Simulation summary

| formula | space group | theory | enthalpy of formation [eV/atom] |
|---|---|---|---|
| Cd2MgS2Te | Imm2 | PET-OMat-S+D3(BJ) (machine-learned potential) | -0.8 |